## SrCaGe3 [Cmcm]
DFT (r2SCAN) results
calculated bandgap energy: 0.0 eV

## ordered Mg₀.₅Zn₀.₅O [I4̄2d]
hybrid DFT (HSE06) results
calculated bandgap energy: 3.8 eV
measured: Mg0.5Zn0.5O (alloy): band gap = 4.5 eV (film)

## CsNiThSe3 [P-1]
hybrid DFT (HSE06) results
calculated bandgap energy: 1.8 eV

## O₆PdPtTe [P3̄1c]
hybrid DFT (HSE06) results
calculated bandgap energy: 2.7 eV